Computed values

At the HSE06 on r2SCAN geometries level, a Ga atom (bonded to 4 O; 2.40 Å from the defect) at interstitial H (charge +1; as a hydroxyl; nearest metals Ga at 2.4 Å, Ga at 2.4 Å, Ga at 2.6 Å, Ga at 2.9 Å and Ga at 2.9 Å) in gallium zinc oxide (amorphous, 2 Ga per 1 Zn) (remark: such values missed their lab check; a learned potential made the glass; includes a lasting rearrangement of the glass) shows a ⁷¹Ga NMR quadrupolar coupling parameter C_Q of -26.0 MHz. According to RPBE//rev-vdW-DF2, the Si2H6* → SiH3SiH2* + H* step on NiSi(111) with Ni/Si termination and a dmap precoverage of 1.9 nm⁻² (1.54 nm² cell, dmap: 1-dimethylamino-2-propoxide) (remark: not checked against measurements; an adsorbed state may be short-lived; the layer rearranges into a lower form than its reference; the layer has a lower arrangement that the search missed) has a ΔE_rxn (species adsorbed separately) of -1.29 eV. At the LAK on r2SCAN geometries level, an O atom (bonded to 4 Zn at 1.91 to 2.00 Å) in gallium zinc oxide (amorphous, 1 Ga per 2 Zn) (defect-free, melt-quenched sample 3) (remark: such values missed their lab check; a learned potential made the glass) shows an oxygen-17 quadrupolar coupling C_Q of 1.46 MHz. At the r2SCAN+rVV10 level, a neutral Mg atom on Ga's site in adsorbate-free GaAs(111)A in its (2×2) phase (lateral cell area of 1.66 nm²) (remark: a carrier lies partly on the slab's underside) shows a bond-averaged d(Mg–host) for Mg in the surface atomic layer of 2.56 Å, a ⟨d(Mg–host)⟩ for Mg in atomic layer 3 of 2.60 Å and an average magnesium–host bond distance in the fifth atomic layer of 2.54 Å. At the HSE06 level, the complex formed by substitutional sulfur and substitutional sulfur (S_{C}–S_{C}) in diamond (carbon) (energetically preferred configuration in each charge state) shows a lowest principal elastic dipole moment at charge 0 (positive sign: defect expands the lattice) of 30.3 eV, a middle principal value of the elastic dipole tensor Pij at q = 0 (positive = expands the crystal) of 30.3 eV and an elastic dipole tensor, max. principal value (q = 0, > 0 for expansion) of 74.4 eV. At the PBEsol ΔSCF on r2SCAN+rVV10 geometries level, a surface Hf atom (bonded to 4 F and 4 O; 2.2 Å below the adsorbate-free surface's top heavy atom) beside intact adsorbed HNMe2 on fluorinated m-HfO2(-111) at a coverage of 18.3 F atoms nm⁻² (adsorbed at an areal density of 0.76/nm²) (remark: its lab check passed, but had no case like this; the surface is metastable, as it has a lower form; its calibration, in a metal, may not carry over; a bond of the surface opens; less sure for a transition metal in a compound) shows a Hf 4f7/2 binding energy (referenced to the vacuum level of the adsorbate-free surface, calibrated to one measured line) of 24.22 eV. At the r2SCAN level, an O atom (bonded to 1 In, 1 Ga and 1 Zn; 2.90 Å from the defect) at an O vacancy holding two H (charge 0; as two H on metals; the missing O was bonded to 1 In, 1 Ga and 1 Zn; nearest metals Ga at 1.7 Å, Zn at 2.0 Å, In at 2.6 Å, Zn at 3.0 Å and In at 3.6 Å) in InGaZnO4 (amorphous, low density, 5.24 g/cm³) (remark: not checked against measurements; a learned potential made the glass; includes a lasting rearrangement of the glass; with the core hole its sign may differ) shows an O 1s BE shift (initial state only) vs. mean O BE of the defect-free film of -0.03 eV and an initial-state O 1s core-level binding energy shift relative to the same atom in the defect-free structure of 0.14 eV. According to r2SCAN, the complex formed by yttrium replacing lanthanum and interstitial hydrogen (Y_{La}–H_{i}) in A-lanthanum(III) oxide (defect charge +1, C1 point symmetry) has a d(H–O) at the defect of 0.979 Å, a H...O separation between the hydrogen of the defect and the closest acceptor it points towards of 1.913 Å and a net μ_spin of 0 μB. At the B2GP-PLYP-D3(BJ)//ωB97X-D3(BJ) level, the gas-phase dissociative electron attachment e⁻ + As(NH2)(OtBu)2 → As(NH2)(OtBu) + OtBu⁻ (remark: not checked against measurements) shows a thermodynamic threshold (T = 0 K) of 1.50 eV. At the harmonic transition-state theory on optB88-vdW//rev-vdW-DF2 level, Si3H8(ads) → SiH3SiH2SiH2(ads) + H(ads) on MoSi2(112) (tetragonal, Si termination, Cl precoverage 8.1 nm⁻²) (lateral cell area: 1.24 nm²) (remark: the same calculation in rev-vdW-DF2 missed its lab check on clean surfaces' barriers; the surface itself rearranges; the layer has a lower arrangement that the search missed; the layer rearranges into a higher form than its reference, and a lower one may exist; may include a further rebuilding of the surface) shows a log10(kf/s⁻¹) at 200 °C of -5.9, a log10(kf/s⁻¹) at 300 °C of -2.7 and a log10(kf/s⁻¹) at 400 °C of -0.5. According to HISS, interstitial O in amorphous In-Ga oxide (In:Ga = 1:5) (at a site where it rests at charge 0 as a peroxide ion, with O bonded to Ga at 1.86 Å, Ga at 2.35 Å, and O bonded to Ga at 2.04 Å, Ga at 2.19 Å, In at 2.32 Å) (remark: a learned potential made the glass; not checked against measurements, and a related check on crystals missed; a single hole may be bound too weakly; one site in one model; includes a lasting rearrangement of the glass) has a U_eff of -0.99 eV. According to LAK on r2SCAN geometries, an O atom (bonded to 2 In, 1 Ga and 1 Zn; 2.83 Å from the defect) at interstitial H (charge -1; as H on metal; nearest metals Zn at 1.7 Å, In at 1.8 Å, Ga at 2.8 Å, In at 3.3 Å and In at 3.4 Å) in amorphous 4:1:1 indium-gallium-zinc oxide (remark: such values missed their lab check; a learned potential made the glass; usually not the lowest form at this charge) has an oxygen-17 quadrupolar coupling C_Q of -2.29 MHz.